MACE-MPA-0 (machine-learned potential) gives B1 SiC an energy relative to the R3m structure of 766.0 meV/atom.